DFT results

Calculations on an In atom (bonded to 5 O; to 6 O without the defect; 2.35 Å from the defect) at an O vacancy holding one H (charge +1; as H on metal; the missing O was bonded to 2 In and 1 Zn; nearest metals Zn at 1.9 Å, In at 2.1 Å, In at 2.3 Å, Ga at 3.2 Å and Ga at 3.3 Å) in a-InGaZnO4 (cooling rate 270 K/ps) with HSE06 on r2SCAN geometries (remark: such values missed their lab check, which had only other elements; a learned potential made the glass) yield a ¹¹⁵In C_Q of 233 MHz.